DFT results

Task: estimate the r2SCAN+rVV10 result for Rb$_{3}$Ge$_{2}$Cl$_{7}$ (I4/mmm).
Answer: energy offset between the first and second valence bands 0.52 eV

Q: What does r2SCAN shifted to the HSE06 gap give for AgGeF$_{6}$ (P-1)?
A: The absorption threshold for vertical transitions at α = 1 μm⁻¹ is 3.12 eV, the calculated optical absorption onset relative to E$_{g}$ is 0.06 eV, the absorption threshold for vertical transitions at α = 10 μm⁻¹ is 3.43 eV, the 589 nm absorption coefficient due to k-conserving transitions is 0.00 per μm and the ideal solar cell efficiency η (thickness L = 0.5 μm, direct absorption) is 1.7 %.

Q: What does r2SCAN give for Au6CuMg (P4/mmm)?
A: The bulk modulus is 141 GPa.

Q: What does r2SCAN+rVV10 give for LiLa$_{2}$Te$_{4}$ (P2$_{1}$/m)?
A: The N_5d(E$_{F}$) of La in states/(eV·La atom) is 0.11, the N_4f(E$_{F}$) of La in states/(eV·La atom) is 0.038, the N_5s(E$_{F}$) of Te in states/(eV·Te atom) is 0.004 and the N_5p(E$_{F}$) of Te in states/(eV·Te atom) is 0.089.

Q: What does r2SCAN+rVV10 shifted to the HSE06 gap give for Cd$_{5}$GeBr$_{12}$ (C2/m)?
A: The absorption threshold for vertical transitions at α = 1 μm⁻¹ is 3.64 eV, the calculated optical absorption onset relative to E$_{g}$ is 0.26 eV, the absorption threshold for vertical transitions at α = 10 μm⁻¹ is 4.30 eV, the 589 nm absorption coefficient due to k-conserving transitions is 0.00 per μm and the ideal solar cell efficiency η (thickness L = 0.5 μm, direct absorption) is 0.7 %.

Q: What does r2SCAN+rVV10 give for K$_{3}$PmAc$_{2}$S$_{6}$ (C2/m)?
A: The Pm–S nearest-neighbor distance is 2.85 Å, the Ac–S nearest-neighbor distance is 2.97 Å and the K–S nearest-neighbor distance is 3.19 Å.

Task: estimate the r2SCAN result for YCo$_{5}$P$_{2}$ (Immm) (remark: metallic, and in good metals electrons carry most of the heat).
Answer: bulk modulus divided by modulus of rigidity 1.68, longitudinal sound velocity 6.46 km/s, S-wave velocity V$_{S}$ 3.72 km/s, Debye-averaged speed of sound 4.14 km/s, Debye characteristic temperature 531 K and κ$_{min}$ 1.4 W/(m K)

Task: estimate the r2SCAN result for Ni$_{20}$Sn$_{3}$B$_{6}$ (Fm-3m).
Answer: interband ε$_{2}$ at 0.5 eV 69, interband ε$_{2}$ at 0.75 eV 64, interband ε$_{2}$ at 1 eV 37, interband ε$_{2}$ at 1.25 eV 24, interband ε$_{2}$ at 1.5 eV 21 and interband ε$_{2}$ at 2 eV 15